Task: estimate the HSE06 hybrid DFT result for ScRhNiCd (space group F-43m).
Answer: electronic DOS in a window of about ±0.2 eV centered on the Fermi energy 0.484 states/eV per atom and mean magnitude of the group velocity on the Fermi surface 4.132 10⁵ m/s